Calculated properties

[DFT (PBEsol)] ordered Hf0.5Ti0.5NbO4 [Cmm2], +4.5% equibiaxial strain in (010), other strain components zero: net spin moment = 0.17 μB per atom
[RPBE] ordered InAl0.5Ga0.5O3 [Cm], -4.5% (100) biaxial strain: mean atomic volume = 12.5 Å³ per atom
[MACE-MPA-0 (machine-learned potential)] Ti2MoCN2 [P-3m1], +2.4% uniaxial strain along [1-100]: strain-induced change in total energy = 2.573 meV/atom, longitudinal stress in uniaxial tension (+) or compression (−) = 5.019 GPa
[DFT (PBEsol)] CdAuP3 [C2/m], -3% (010) biaxial strain: mean atomic volume = 19.1 Å³ per atom